Computed values

compound & space group & method & net magnetization [μB/atom] \\
\hline
CeAu2Br6 & No. 15 & r2SCAN+rVV10 & 0.00 \\
K2FeNp3O12 & C2/m & r2SCAN & 0.39 \\
KCeMnTe3 & No. 63 & r2SCAN+rVV10 & 0.00 \\
K4SrNp3O12 & No. 229 & r2SCAN & 0.00 \\
Sr2Ca2CoFe3O12 & No. 6 & r2SCAN+U & 0.75 \\
V15Ru & No. 221 & r2SCAN & 0.19 \\
Rb3Np3VS8 & No. 166 & r2SCAN+rVV10 & 0.87 \\
Ba5(O2)(PO4)3 & No. 176 & r2SCAN & 0.00 \\
Cs2PuCl6 & Fm-3m & r2SCAN+rVV10 & 0.00 \\
SrCa2CuF8 & P-1 & r2SCAN & 0.08 \\
CuP2O6 & No. 15 & r2SCAN+U & 0.00 \\
Ta2Ru3 & No. 139 & r2SCAN & 0.10 \\
Cu3(P2O7)2 & No. 2 & r2SCAN & 0.00 \\
Li2PaBr6 & P-31c & r2SCAN+rVV10 & 0.11 \\
MnRu & No. 62 & r2SCAN & 0.00 \\
CoHC5O4 & No. 12 & r2SCAN & 0.27 \\
Rb2CuBr2Cl2 & No. 64 & r2SCAN+rVV10 & 0.00 \\
ZrMoFe & Amm2 & r2SCAN & 0.00 \\
V2Ru5P & No. 55 & r2SCAN & 0.00 \\
Fr3PoF8 & No. 121 & r2SCAN & 0.08 \\
Rb2(O2)F2 & No. 14 & r2SCAN & 0.17 \\
Ni2MnTe6 & No. 12 & r2SCAN+rVV10 & 0.00 \\
Ba8PdSn2 & No. 12 & r2SCAN & 0.08 \\
Na3Cd3OsO8 & No. 166 & r2SCAN & 0.07 \\